GGA-PBEsol run on half-Heusler MgNiSb in F-43m finished: logarithmic mean energy of the phonons that couple = 17.3 meV, product of λ and the phonons' mean square energy = 105 meV²